Calculated properties

KLiO (Cmce), +2.25% shear strain between [100] and [010] by PBEsol (remark: doubtful: the cell may not be fully relaxed) → strain energy per atom 0.031 meV/atom, shearing stress 0.096 GPa
W5Ru3 (Pm), on the lattice of W5Mo3 by PBEsol+SOC → D(E) averaged from about 0.2 eV below to about 0.2 eV above E$_F$ 0.919 states/eV per atom
MgVO$_3$ (Cmcm), (100)-plane biaxial strain: +1.6%, cell clamped out of plane by HISS → net magnetic moment μ 0.2 μ_B/atom
Na$_3$Sr$_3$AsSb$_2$ (P$\bar{6}$2m), at a pressure of 6 GPa by PBEsol → V/N 26 Å³/atom
Rb$_2$CaMgSb$_2$ (P$\bar{4}$m2) by PBEsol → electron effective mass m* 0.16 m₀
C11b MoGe$_2$ by LDA (remark: without LO-TO splitting) → highest-frequency Γ mode without LO–TO splitting 267 cm⁻¹
CaSnSe$_2$ (P4/mmm) by PBEsol → V/N 26 Å³/atom
ZrCuIn2 (P4/mmm), on the lattice of ZrAgIn2 by TM → D(E) averaged from about 0.2 eV below to about 0.2 eV above E$_F$ 0.389 states/eV per atom, average Fermi velocity 5.628 10⁵ m/s
Ti$_4$S$_7$O (P1) by PBEsol → lowest optical-branch frequency at the BZ center (negative for an imaginary mode) -32.62 cm⁻¹
Cd$_3$Be$_2$S$_4$Te (R3m) by PET-OMat-S+D3(BJ) (machine-learned potential) → heat of formation -0.6 eV atom⁻¹
InAl$_4$N$_5$ (R$\bar{3}$m), (0001)-plane biaxial strain: +1.6%, cell clamped out of plane by PET-OMat-S+D3(BJ) (machine-learned potential) → strain energy per atom 9.496 meV/atom, avg. in-plane stress (+ = tension) 9.760 GPa
HfWGaC (P$\bar{3}$m1) by PBEsol → D(E) averaged from about 0.2 eV below to about 0.2 eV above E$_F$ 0.345 states/eV per atom, Voigt–Reuss–Hill shear modulus 116.2 GPa, VRH-averaged elastic modulus E 288.2 GPa, elastic stiffness coefficient c$_{11}$ 321.4 GPa, elastic stiffness coefficient c$_{12}$ 109.8 GPa, elastic stiffness coefficient c$_{13}$ 124.5 GPa
half-Heusler TaCoSn by PBEsol+DMFT → maximum PM-phase persistent d-shell moment 0.000 Bohr magnetons, max. d-shell μ$_{inst}$ 1.379 Bohr magnetons
Pb$_4$Hg$_2$S$_3$Se$_3$ (C2/m) by PBEsol (remark: without LO-TO splitting) → highest-frequency Γ mode without LO–TO splitting 202 cm⁻¹
TaIr2Ga (I4/mmm) by r2SCAN → lowest optical-branch frequency at the BZ center (negative for an imaginary mode) 112.1 cm⁻¹
Mg2Cd3Te5 (R3m), -2% biaxial strain in the (10-10) plane by PBEsol → strain energy per atom 4.852 meV/atom, avg. in-plane stress (+ = tension) -1.144 GPa